Simulation summary

Au4RbCs3 [Pm-3m, no. 221] by r2SCAN -> mean electron effective mass 0.37 electron masses
SnZnO3 [R32, no. 155] by PBEsol -> mean electron effective mass 0.19 electron masses
HgNa2SiSe4 [I-42m, no. 121] by PBEsol -> mean electron effective mass 0.17 electron masses
Ge2Nb2O7 [C2/m, no. 12] by optPBE-vdW (remark: doubtful) -> mean electron effective mass 1.40 electron masses
Ag2SrSe2 [P-3m1, no. 164] by SCAN -> mean electron effective mass 0.13 electron masses
CoSnCl2F4 [P-1] by HSEsol -> mean electron effective mass 0.50 electron masses
Pb3HgSeTe3 [Amm2] by HISS -> mean electron effective mass 0.22 electron masses
TaAl2AsO8 [Cmmm, no. 65] by PBEsol -> mean electron effective mass 0.59 electron masses
MoBaO4 [P2_1/m, no. 11] by LDA (remark: doubtful) -> mean electron effective mass 4.32 electron masses
Ba2SeF2 [I4/mmm, no. 139] by HSE06 -> mean electron effective mass 0.82 electron masses
VCu3SSe3 [R3m, no. 160] by PBEsol -> mean electron effective mass 1.50 electron masses
Sn3PbS8 [R-3] by rev-vdW-DF2 (remark: doubtful: the gap is so narrow that the bands may be inverted) -> mean electron effective mass 0.62 electron masses